Computed values

Task: estimate the PBEsol on r²SCAN geometries result for Cr at the Co position in CoSi2 (Fm-3m, cubic) (chemical potentials bounded by the elemental phases or spontaneous vacancy formation, competing compounds not considered) (remark: not checked against measurements).
Answer: dissolution energy of Cr from bulk Cr (Co-rich) 2.65 eV and dissolution energy of Cr from bulk Cr (Si-rich) 0.91 eV

Task: estimate the RPBE-D3//r²SCAN+rVV10 result for CO on GaN(0001) where there are three F to every four outermost Ga atoms (molecular adsorption, coverage 0.95 nm⁻²) (remark: not checked against measurements; the slab has an unscreened polarization field).
Answer: adsorption energy (negative if bound) -0.74 eV

Q: What does HSE06 on r²SCAN+rVV10 geometries give for wurtzite GaN co-doped with Zn (4.17% of cation sites) and Ge (4.17% of cation sites) (stress-free, single Ga44Zn2Ge2N48 special quasirandom structure, collective polarization reversal through the hexagonal-BN-like intermediate)?
A: The calculated band gap (at the transition state) is 2.63 eV.

Task: estimate the HSE06 on r²SCAN geometries result for an O atom (bonded to 4 Zn at 1.87 to 2.16 Å) in amorphous gallium-zinc oxide (1:2 Ga:Zn) (sample 4, generated by quenching, no defect introduced) (remark: such values missed their lab check; a learned potential made the glass).
Answer: ¹⁷O quadrupole coupling constant (C_Q) 2.01 MHz